First-principles data

When a complex of a manganese atom occupying a gallium lattice site and a lithium atom occupying a gallium lattice site in wurtzite GaN [P6_3mc] (charge -1, Cs symmetry, local vibrational mode: the 5th highest of 7, in a phonon gap) is calculated with r2SCAN (remark: its lab check passed, but had no case like this), the harmonic isotope shift for ⁷Li → ⁶Li substitution at the defect Li site is 9.5 cm^-1 and the ν_harm(¹⁵N) − ν_harm(¹⁴N) for substitution of one N at a distance of 2.02 Å from the defect Li is -3.1 cm^-1.